Calculations on PbTi2O5 (lead titanium oxide) (space group Pmmn) with HSE06 hybrid DFT yield a calculated band gap E_g of 4.1 eV. With r²SCAN+rVV10, we obtain for SrGa2Te4 (space group Cccm) a lattice contribution to the thermal conductivity at 300 K, maximized over direction (Boltzmann equation, r2SCAN functional) of 2.71 W/(m K). Calculations on AlSiCN (space group P3m1) with optB86b-vdW yield an E_form of -0.9 eV per atom. With derived from displacements and Berry phases for the dielectric response (r²SCAN), we obtain for CuZnW2O8 (copper zinc tungsten oxide) (space group P1) an ω_min of the polar optical modes of 81 cm-1. With DFT-LDA, we obtain for Y2RuGe2 (yttrium ruthenium germanide) (space group C2/m) an average volume per atom of 20 Å^3/atom. With r2SCAN meta-GGA, we obtain for Mg2HgZn2S5 (magnesium mercury zinc sulfide) (space group I-4m2) a magnetic moment per atom of 0.0 μ_B/atom. With r2SCAN meta-GGA, we obtain for Zr3RuO (space group Cmcm) a ρ of 7.73 g/cc, an energy above the lowest-energy combination of other phases of 50 meV/atom, a cohesive energy (E_coh) of 6.67 eV per atom and a total DOS at the Fermi energy of 0.49 per eV per atom. With HSE06 hybrid DFT, we obtain for SbNS2F6 (space group C2/m) a calculated minimum direct band gap of 3.45 eV. With Boltzmann equation in the hybrid HSE06, with Li's mass set to 63.5, we obtain for wurtz-stannite Li2CdSnS4 (temperature: 300, mass of: Li, mass: 63.5) an orientationally averaged κ_ph at T = 300 K from the BTE with HSE06 force constants and an artificial mass for one element of 5.13 W/(m K), a lattice thermal conductivity along the most conductive direction at 300 K from the Boltzmann transport equation (HSE06, atomic mass of one element changed) of 6.19 W/(m K), a smallest principal value of the HSE06 BTE lattice thermal conductivity tensor at 300 K with the mass of one element artificially altered of 3.57 W/(m K), a phonon thermal conductivity anisotropy (highest/lowest direction) at 300 K from the Boltzmann equation in HSE06, with mass substitution on one element of 1.73, an average κ_L without isotope scattering at 300 K (HSE06 BTE, one element's mass modified) of 5.24 W/(m K) and an average fractional linewidth Γ/ω at T = 300 K from the HSE06 phonon BTE with a fictitious mass for one atomic species of 2.51 %. Calculations on MnFe2Ge3 (manganese iron germanide) (space group Cmmm) with r2SCAN meta-GGA yield a ρ of 7.24 g/cc, an energy above the lowest-energy combination of other phases of 52 meV/atom, a cohesive energy (E_coh) of 4.07 eV per atom and a total DOS at the Fermi energy of 0.43 per eV per atom. With r2SCAN meta-GGA, we obtain for the (011) surface of SnO2 (space group Fdd2) a specific surface energy of 0.4 J m-2. Calculations on a (100) slab of CsCuSe2 (cesium copper selenide) (space group P21/c) with r2SCAN meta-GGA yield a specific surface energy of 0.1 J m-2.